Computed values

Ag2ReICl5 (Imma, no. 74) was studied in r2SCAN+rVV10, where its formation energy equals -0.65 eV per atom.